An O atom (bonded to 2 In, 1 Ga and 1 Zn; 3.86 Å from the defect) at an O vacancy holding two H (charge +2; as one H on metal and a hydroxyl; the missing O was bonded to 1 In, 1 Ga and 1 Zn; nearest metals Ga at 1.8 Å, In at 2.4 Å, Zn at 2.5 Å, Zn at 3.0 Å and Ga at 3.6 Å) in amorphous InGaZnO4 was studied in r²SCAN (remark: such values missed their lab check; a learned potential made the glass), where its ¹⁷O quadrupole coupling C_Q (eQV_zz/h) equals 2.48 MHz and its quadrupole asymmetry parameter η equals 0.66.